Simulation summary

Within LDA, ordered Sc₀.₆Al₀.₄N (#71) (+4.5% shear deformation between [100] and [001]) is found to have an average electron effective mass of 0.34 m₀. Within GFN1-xTB (tight binding), ordered WS₀.₅Se₁.₅ (#12) (remark: doubtful) is found to have an average electron effective mass of 0.61 m₀. ordered Hf₀.₇₅Zr₀.₂₅O₂ (#1) was studied in SCAN, where its average electron effective mass equals 1.94 m₀. Within LDA, ordered In₀.₅Al₀.₅SnO₃ (#146) (+0.5% equibiaxial strain in (0001)) is found to have an average electron effective mass of 1.41 m₀. Within PBE+D3(BJ), InB5N6 (P-62m) is found to have an average electron effective mass of 1.00 m₀. Within r²SCAN, ordered Ca₀.₅Sr₀.₅TiO₃ (#123) (under 6 GPa) is found to have an average electron effective mass of 0.58 m₀. Within GGA-PBEsol, SrZnSi₂O₆ (#15) is found to have an average electron effective mass of 0.39 m₀. Within GGA-PBEsol, trigonal Cs₃Sb₂Cl₉ (#150) is found to have an average electron effective mass of 0.86 m₀. ordered Ge₁.₅Si₁.₅N₄ (#5) was studied in PBE+D3(BJ), where its average electron effective mass equals 0.43 m₀. Within GGA-PBEsol, Mg3Zn5O8 (P3m1) (+2% uniaxial strain along [1-100]) is found to have an average electron effective mass of 0.24 m₀. Within GGA-PBEsol, ordered GaAs₀.₅P₀.₅ (#8) is found to have an average electron effective mass of 0.15 m₀. Within r²SCAN, Rb2CsScF6 (I4/m) (-1.2% biaxial strain in the (110) plane) is found to have an average electron effective mass of 0.52 m₀. Within LDA, ordered Hg₀.₁₂₅Cd₀.₈₇₅S₀.₇₅Se₀.₂₅ (#8) is found to have an average electron effective mass of 0.06 m₀. ordered Ga₀.₅Al₀.₅Sb₀.₂₅P₀.₂₅As₀.₅ (#39) was studied in r²SCAN, where its average electron effective mass equals 0.16 m₀. Within LDA, Ga3AlN4 (Pm) (+2.4% uniaxial strain along [010]) is found to have an average electron effective mass of 0.21 m₀. Within BLYP, MgSn₂O₅ (#63) (under 5 GPa) is found to have an average electron effective mass of 0.28 m₀. BeZnSeTe (#156) (-1.5% equibiaxial strain in (0001)) was studied in GGA-PBEsol, where its average electron effective mass equals 0.52 m₀. Gd2GaAlO6 (R-3) was studied in PBEsol+U, where its average electron effective mass equals 0.48 m₀. ordered Hf₀.₅Zr₀.₅SiO₄ (#82) was studied in GGA-PBEsol (remark: doubtful), where its average electron effective mass equals 7.56 m₀. Within AM05, AgTlSe (#62) (remark: doubtful) is found to have an average electron effective mass of 0.20 m₀. Within LDA, ordered W₀.₅Mo₀.₅Se₂ (#187) (-1% equibiaxial strain in (0001)) is found to have an average electron effective mass of 0.50 m₀. matlockite-type BaFCl (#129) (uniaxial ε_[110] = +1%, ε_⊥ = 0) was studied in GGA-PBE, where its average electron effective mass equals 0.58 m₀. Ba₄PbSn₅O₁₅ (#123) (+4.5% shear deformation between [100] and [001]) was studied in GGA-PBE, where its average electron effective mass equals 0.17 m₀. VNbO₅ (#6) (+0.8% equibiaxial strain in (001)) was studied in GGA-PBEsol (remark: doubtful), where its average electron effective mass equals 1.00 m₀.